Computed values

When Ta2O3Cl3 (Amm2, no. 38) (gap: G0W0, wavelength: 428, thickness: 500) is calculated with r²SCAN with independent particles and G0W0's gap, the α at λ = 428 nm is 0.49 per μm, the theoretical maximum solar cell efficiency for a film 500 nm thick is 3.6 % and the high-frequency dielectric constant ε∞ in the independent-particle approximation is 3.52.